At the MACE-MPA-0 (machine-learned potential) level, NbAl5 (R-3c) shows an energy of formation of -0.27 eV per atom.